formula; space group; case; theory; surface energy γ [J/m^2]
orthorhombic BiSeCl; Pnma; (001) slab, 11.2 Å film; PBEsol; 0.10